## Sr2InOsO6 [P21/c]
r²SCAN results
bulk modulus B_0: 163 GPa

## K2VCl6 (potassium vanadium chloride) [Immm]
r²SCAN+U+rVV10 results
minimum vanadium–chlorine bond distance d_min: 2.30 angstrom
minimum potassium–chlorine bond distance d_min: 3.36 angstrom

## HgZnPdF6 (mercury zinc palladium fluoride) [P-31c]
r²SCAN results
mean atomic volume: 13.9 A^3/atom

## Ni6AlB2 (nickel aluminum boride) [Immm]
r²SCAN results
bandwidth of hyperbolic dispersion: 0.00 eV
interband ε_2 averaged over 800–2500 nm: 51